compound; symmetry; functional; result
tetragonal yttrium chromium oxide YCrO4; I4_122; r2SCAN+U; mean combined spin moment of each Cr atom and the polarization it induces 1 μ_B
monoclinic niobium manganese phosphide NbMn2P12; C2/c; r2SCAN meta-GGA; mean combined spin moment of each Nb atom and the polarization it induces 0.75 μ_B